DFT results

hybrid DFT (HSE06) run on LiNbO3-type lithium tantalate, V_Ta finished: transition level above valence band (+3/+2) = 1.03 eV, transition level below conduction band (+3/+2) = 4.37 eV
DD-RSH-CAM run on SnBi12O20 (space group I23), Pb_Bi finished: transition level above valence band (+1/-1) = 1.51 eV, transition level below conduction band (+1/-1) = 2.63 eV
hybrid DFT (HSE06) run on SrY2S4 (space group Pnma), interstitial H finished: transition level above valence band (+1/-1) = 1.91 eV, transition level below conduction band (+1/-1) = 0.85 eV
hybrid DFT (HSE06) run on CuLa3O2S3 (space group Pnma), F_O, 4c site (0.43, 0.25, 0.49) finished: transition level above valence band (+1/0) = 1.80 eV, transition level below conduction band (+1/0) = 0.03 eV
r²SCAN with HSE06 band edges run on calcium scandate (space group Fd-3m), Ca_Sc (remark: further charges may be stable) finished: transition level above valence band (0/-1) = 0.85 eV, transition level below conduction band (0/-1) = 4.72 eV
r²SCAN+rVV10 with HSE06 band edges run on ZrGeTe4 (space group Cmc21), Br on Te's site, site 4a at 0 0.22 0.42 finished: transition level above valence band (+1/0) = 0.72 eV, transition level below conduction band (+1/0) = 0.02 eV
DD-RSH-CAM run on Sr3AlP3 (space group Cmce), interstitial Al (remark: further charges may be stable) finished: transition level above valence band (+3/+1) = 1.41 eV, transition level below conduction band (+3/+1) = 0.60 eV
r²SCAN with HSE06 band edges run on AlGeP (space group P3m1), Si_P, on the 1c lattice site with fractional coordinates 2/3, 1/3, 0.41 finished: transition level above valence band (0/-1) = 0.04 eV, transition level below conduction band (0/-1) = 1.25 eV
hybrid DFT (HSE06) run on cubic magnesium phosphide, Al_Mg finished: transition level above valence band (+1/0) = 2.20 eV, transition level below conduction band (+1/0) = 0.04 eV
DD-RSH-CAM run on potassium gallium hydride (space group Pnma), V_H, 8d: 0.08, 0.02, 0.82 (remark: further charges may be stable) finished: transition level above valence band (+1/0) = 5.27 eV, transition level below conduction band (+1/0) = 2.97 eV, transition level above valence band (0/-1) = 5.65 eV, transition level below conduction band (0/-1) = 2.58 eV
hybrid DFT (HSE06) run on Sr2GaSbO6 (space group I4/m), Si on Ga's site finished: transition level above valence band (+1/0) = 3.22 eV, transition level below conduction band (+1/0) = 0.01 eV
r²SCAN+rVV10 with HSE06 band edges run on chalcopyrite ZnSiSb2, Sb_i finished: transition level above valence band (+1/0) = 0.28 eV, transition level below conduction band (+1/0) = 0.90 eV, transition level above valence band (0/-1) = 0.54 eV, transition level below conduction band (0/-1) = 0.64 eV